Simulation summary

With r²SCAN, we obtain for SnNiSrGe₂ (I4mm) a calculated electronic band gap Eg with SOC included of 0.00 eV. With r²SCAN, we obtain for In₂Mg₂SrBa (P3̄m1) a K0 of 30 GPa. With r²SCAN, we obtain for Sc3ZnGa2 (P-3m1) a real part of the dielectric function at 633 nm of 1.2 and an imaginary permittivity ε″ at 633 nm of 27. With HSE06, we obtain for BaY2ZnS5 (I4/mcm) a calculated lowest direct bandgap of 2.05 eV and a calculated electronic band gap Eg with SOC included of 2.05 eV. With r²SCAN, we obtain for Ni₇SbP₂ (I4/mmm) a Ni 3d partial density of states at the Fermi level per eV per Ni atom of 0.66, a Sb 5s partial density of states at the Fermi level per eV per Sb atom of 0.062, a Sb 5p partial density of states at the Fermi level per eV per Sb atom of 0.34 and a P 3p partial density of states at the Fermi level per eV per P atom of 0.37. Calculations on Sc2RhAs2 (P63/mmc) with r²SCAN yield an ε″ (interband, 3 eV) of 16 and an ε″ (interband, 5 eV) of 10. With r²SCAN, we obtain for Mn6Sn2CN (P4/mmm) an E_f of -0.23 eV per atom. Calculations on BaMgAu2Al2 (P-3m1) with r²SCAN yield a position of the reflectivity dip of 550 nm and a reflectance at the dip minimum of 49 %. With r²SCAN, we obtain for CdGeP₂O₈ (C2/m) an Eg (r2SCAN, no SOC) of 3.67 eV. Calculations on barium chlorapatite (Ba₅P₃O₁₂Cl) with r²SCAN yield an electron effective mass in the ab plane of 1.5 m0 and a c-axis electron effective mass of 0.50 m0. Calculations on PaAcSr₂Sb₄ (P2/m) with r2SCAN+rVV10 yield an effective mass of holes at an angle of 11° to [101] of 0.21 m0, a b-axis hole effective mass of 0.63 m0 and an effective mass of holes at an angle of 11° to [101̄] of 1.3 m0. Calculations on Ga₉Fe₄Sc₁₁ (Cmmm) with r²SCAN yield an E_f of -0.48 eV per atom. Calculations on C₁₂H₈N₂O₄S (C2/c) with r2SCAN+rVV10 shifted to the HSE06 gap yield a refractive index extrapolated to infinite wavelength of 2.01, an optical permittivity ε_opt of 4.04, a refractive index n (λ = 589 nm) of 2.24, a birefringence in the long-wavelength limit of 0.644, a birefringence value (Δn) at λ = 589 nm of 0.995 and a threshold energy for direct absorption of 1 per micrometer of 2.62 eV. Calculations on PtY₆Te₃Se₂ (C2/m) with r2SCAN+rVV10 yield a single-crystal elastic constant C44 of 64.4 GPa, a single-crystal elastic constant C55 of 33.6 GPa, a single-crystal elastic constant C66 of 28.5 GPa, a single-crystal elastic constant C15 of 14.6 GPa, a single-crystal elastic constant C25 of -9.2 GPa and a single-crystal elastic constant C35 of -5.7 GPa. Calculations on RbUTiTe5 (Pmma) with r2SCAN+rVV10 yield a U spin moment magnitude (with SOC) of 2.05 μB and a Ti spin moment magnitude (with SOC) of 0.31 μB. With r²SCAN, we obtain for Y4MgAl3 (P4/mmm) an EFG Vzz (Y) of -0.57 ×10²¹ V/m², an asymmetry parameter η of the Y EFG tensor of 0.74, an EFG Vzz (Mg) of 0.32 ×10²¹ V/m², an asymmetry parameter η of the Mg EFG tensor of 0.00, an unsigned quadrupole coupling constant (QCC) of Mg of 1.54 MHz and a highest nuclear quadrupole resonance frequency of magnesium of 0.463 MHz. Calculations on AuAgSe₂ (C2/m) with r²SCAN yield an ε″ (interband, 0.5 eV) of 0.00, an ε″ (interband, 0.75 eV) of 0.65, an ε″ (interband, 1 eV) of 9.4, an ε″ (interband, 1.25 eV) of 20, an ε″ (interband, 1.5 eV) of 28 and an ε″ (interband, 2 eV) of 17. With r2SCAN with spin–orbit coupling, we obtain for Mg₃Si₆P₈ (P4₃32) a spin-splitting energy ΔE (VB) of 5 meV and a conduction band spin-splitting energy of 2 meV. With r²SCAN, we obtain for AlGaPdNi (P4mm) a bare intraband plasma frequency ħω_p of 7.28 eV, a minimum principal-axis bare plasma energy ħω_p,min of 7.06 eV, a lowest-energy plasmon of 17.66 eV, a Q_LSP (−ε′/ε″) at 633 nm of 0.24, a solar energy absorption of an opaque layer of 36 % and a visible light transmittance of a 10 nm film of 45 %. Calculations on RbNbO(P2O7) (P21/c) with r2SCAN shifted to the HSE06 gap yield a threshold energy for direct absorption of 1 per micrometer of 5.14 eV, a calculated blueshift of the absorption onset from the bandgap of 0.01 eV, a threshold energy for direct absorption of 10 per micrometer of 5.21 eV, a direct optical absorption coefficient α at λ = 589 nm of 0.00 per μm and a limiting efficiency of a 0.5-micrometre-thick solar cell based on the direct absorption spectrum of 0.0 %. Calculations on Cr₃FeLi₄O₈ (C2/m) with r2SCAN+U yield a net magnetic moment μ of 0.00 μB per atom. Calculations on Nb₆SnCs₂Cl₁₈ (R3̄) with r2SCAN+rVV10 yield an E_hull of 0.0 meV atom⁻¹, a cohesive energy (E_coh) of 4.29 eV per atom, a D_calc of 3.93 g/cm^3 and a ΔEf with SOC of -1.722 eV per atom. With r²SCAN, we obtain for CaLa2Pd4Sb3 (P-4m2) an E_f of -1.00 eV per atom. Calculations on VHP2O7 (P21) with r2SCAN+U shifted to the HSE06 gap yield a principal index of refraction at λ = 589 nm with vibration direction 23° from c of 1.62, an index of refraction at 589 nm along a principal axis tilted 44° from a of 1.68 and a b-axis refractive index at 589 nm of 1.71. With r2SCAN+rVV10, we obtain for TaMo2Se6 (C2/m) an ε″ (interband, 0.5 eV) of 23, an ε″ (interband, 0.75 eV) of 21, an ε″ (interband, 1 eV) of 13, an ε″ (interband, 1.25 eV) of 7.2, an ε″ (interband, 1.5 eV) of 7.0 and an ε″ (interband, 2 eV) of 8.1. Calculations on Ca2ZnOsO6 (P21/c) with r²SCAN yield a plasma frequency ωp of 0.82 eV, a root-mean-square Fermi velocity of 1.04 ×10⁵ m/s, a bulk resistivity × electron mean free path of 82.4 ×10⁻¹⁶ Ω m², a smallest principal plasma frequency of 0.53 eV, a maximum plasma frequency of 0.97 eV and a product of bulk resistivity and mean free path (ρ0λ) along the optimal axis of 58.9 ×10⁻¹⁶ Ω m². With r2SCAN+rVV10, we obtain for SrRhB (P4/nmm) an EFG Vzz (B) of 0.71 ×10²¹ V/m², an asymmetry parameter η of the B EFG tensor of 0.00, an unsigned quadrupole coupling constant (QCC) of B of 0.696 MHz and a highest nuclear quadrupole resonance frequency of boron of 0.348 MHz. With r2SCAN+rVV10, we obtain for MnCuSb₂Se₅ (Cmc2₁) a maximum ρλ over the transport axes of 217 ×10⁻¹⁶ Ω m² and a spin polarization of the current of 96 %. Calculations on LuCo5P3 (Pnma) with r²SCAN yield a V/N of 11.8 Å3/atom. Calculations on UCeTl₂S₄ (P2/m) with r2SCAN+rVV10 yield a b-axis hole effective mass of 3.9 m0, a hole effective mass at 18° from the normal to the bc plane of 11 m0 and a hole band mass in a direction inclined at 18° to [001] of 24 m0. Calculations on TlCu2IBr2 (P21/m) with HSE06 yield a calculated energy gap of 3.14 eV. With r²SCAN, we obtain for ordered Ba₁.₅Sr₁.₅Pd₂ (Amm2) a solar energy absorption of an opaque layer of 50 %, a visible light transmittance of a 10 nm film of 32 %, a spectral width of the hyperbolic regime of 0.00 eV and an average interband ε₂ between 800 and 2500 nm of 26.